Calculations on W4GaAlC2 (No. 187) (+1% [0001] uniaxial strain) with DFT-PBEsol yield a volume of 13.1 Å³/atom.
Calculations on Sn4S7Se (R3m) with DFT-PBEsol yield an electron effective mass of 0.38 m_e.
With DFT-PBE, we obtain for Mo3WS8 (No. 44) a hole mass (harmonic mean over directions) of 0.674 m_e.
Calculations on rubidium graphite (RbC8) (No. 191) with DFT-PBEsol yield a formation energy of -0.07 eV/atom. In experiments on RbC8 (Fddd), the formation enthalpy is -48.5 kJ/mol, or -0.0559 eV/atom (from graphite and excess metal).
With DFT-PBEsol, we obtain for beta-copper(I) tetraiodomercurate(II) (No. 121) a shear modulus (Hill average) of 9.64 GPa, a Young's modulus (Hill average) of 25.11 GPa, an elastic constant C11 of 32.01 GPa, an elastic constant C12 of 21.42 GPa and an elastic constant C13 of 15.56 GPa.
With GFN1-xTB (tight binding), we obtain for Pb4SeTe3 (No. 166) (-3% [11-20] uniaxial strain) a volume of 28.8 Å³/atom.
Calculations on lithium indium telluride (LiInTe2) (No. 156) with DFT-PBEsol (remark: doubtful) yield a shear modulus (Hill average) of 7.68 GPa, a Young's modulus (Hill average) of 20.85 GPa, an elastic constant C11 of 41.97 GPa, an elastic constant C12 of 26.97 GPa, an elastic constant C13 of 13.39 GPa and an elastic constant C33 of 33.95 GPa.
With RPBE, we obtain for CdAl11 (No. 38) a volume of 17.2 Å³/atom.
Calculations on IrPtO4 (No. 164) (under biaxial strain of +1.6% in the (0001) plane, other dimensions fixed) with r²SCAN+rVV10 yield a density of states within about 0.2 eV of the Fermi level of 0.459 states/eV per atom, an energy relative to the unstrained cell of 9.133 meV/atom and a mean in-plane stress, positive in tension of 8.102 GPa.
Calculations on a sheet of TaMo3Se8 with DFT (r2SCAN) yield a work function of 5.47 eV.
Calculations on SnSi4C5 (P3m1) with GFN1-xTB (tight binding) yield an elastic constant C13 of 82.58 GPa, an elastic constant C33 of 419.5 GPa and an elastic constant C44 of 93.30 GPa.
With DFT (LDA), we obtain for Rb2MoO4 (Fd-3m) an electron effective mass of 3.05 m_e.
With PBE0, we obtain for Al6P4SbAs (No. 8) a calculated band gap of 2.51 eV.
With DFT-PBEsol, we obtain for hcp Ag (P63/mmc) (+1.2% biaxial strain in the (10-10) plane) a lowest optical phonon at the zone centre (negative if imaginary) of 65.63 cm⁻¹.
Calculations on Mg2STe (No. 160) with RPBE yield a shear modulus (Hill average) of 15.12 GPa, a Young's modulus (Hill average) of 39.89 GPa, an elastic constant C11 of 61.02 GPa, an elastic constant C12 of 25.63 GPa and an elastic constant C13 of 22.85 GPa.
Calculations on C15 NbCr2 (No. 227) (biaxial ε∥ = +2%, (001) plane) with SevenNet-l3i5 (machine-learned potential) yield an energy relative to the unstrained cell of 7.683 meV/atom and a mean in-plane stress, positive in tension of 4.317 GPa.
With MACE-MPA-0 (machine-learned potential), we obtain for Al2O2Se (I4/mmm) (remark: doubtful: the cell is unstable against strain in DFT) an elastic constant C11 of 210.8 GPa, an elastic constant C12 of 106.0 GPa, an elastic constant C13 of 25.73 GPa, an elastic constant C33 of 187.4 GPa and an elastic constant C44 of -24.74 GPa.
With DFT (r2SCAN), we obtain for Fe2Re (P63/mmc) a density of states within about 0.4 eV of the Fermi level of 1.032 states/eV per atom, a spin polarisation near the Fermi level of -18.07 % and a largest spin moment on one atom of 2.446 μB.
With DFT (LDA), we obtain for CuInGeS4 (I-4) (+1.2% biaxial strain in the (001) plane) a hole mass (harmonic mean over directions) of 0.410 m_e, an energy relative to the unstrained cell of 0.829 meV/atom and a mean in-plane stress, positive in tension of 0.512 GPa.
Calculations on RuCo3NiSi10 (No. 8) (4 GPa) with DFT (r2SCAN) (remark: doubtful: the cells may differ in a second way, such as a distortion that only some of them made, so their differences needn't come from the stated change) yield a lattice constant a of 12.35 Å, a lattice constant b of 3.738 Å, a lattice constant c of 9.243 Å, a mean distance to the nearest neighbour of 2.272 Å, a shortest distance from Si to its first shell of neighbours of 2.237 Å and a longest distance from Si to its first shell of neighbours of 3.316 Å.
Calculations on Bi2Cd (No. 139) (at the lattice parameters of Bi2Pd) with r²SCAN+rVV10 (remark: without LO-TO splitting) yield a highest zone-center phonon of 126 cm-1.
Calculations on Ba2MnVO6 (No. 123) with MACE-MPA-0 (machine-learned potential) yield a lowest optical phonon at the zone centre (negative if imaginary) of -362.4 cm⁻¹.
With rev-vdW-DF2, we obtain for NaBiSe2 (Fd-3m) (remark: doubtful: it includes the strain energy of another functional's geometry) a formation energy of -0.74 eV/atom.
Calculations on GaAlO3 (No. 4) with GLLB-SC (remark: doubtful) yield a hole mass (harmonic mean over directions) of 4.690 m_e.
Calculations on W4Pt3 (No. 107) with EAM (force field) (remark: doubtful: it relaxed to a cell whose proportions differ from the given one's by over 8%; without LO-TO splitting) yield a highest zone-center phonon of 165 cm-1.
Calculations on ScVI6 (No. 162) with DFT (r2SCAN) yield a magnetic moment of 0.25 μB/atom.
With DFT-PBE, we obtain for a sheet of Sn2TeS2Se a density of states within about 0.2 eV of the Fermi level of 0.200 states/eV per atom.
Calculations on Ag2H6SeSO10 (P1) with MACE-MPA-0 (machine-learned potential) yield a volume of 12.7 Å³/atom.
With HSE06@PBE, we obtain for GeSiO4 (No. 14) a calculated band gap of 5.10 eV.
Calculations on TiMo5 (No. 123) (+1% [100] uniaxial strain) with DFT-PBEsol (remark: doubtful: the k-mesh, or the interpolation on it, may be too coarse) yield a density of states within about 0.2 eV of the Fermi level of 0.551 states/eV per atom.
With DFT-PBEsol, we obtain for ZrTi2N3 (P-3m1) (+1.5% biaxial strain in the (10-10) plane) a density of states within about 0.2 eV of the Fermi level of 0.373 states/eV per atom, an energy relative to the unstrained cell of 7.627 meV/atom and a mean in-plane stress, positive in tension of 8.017 GPa.
With Stillinger-Weber (force field), we obtain for zinc-blende cadmium telluride (biaxial ε∥ = -0.75%, (001) plane) an energy relative to the unstrained cell of 0.571 meV/atom and a mean in-plane stress, positive in tension of -0.357 GPa.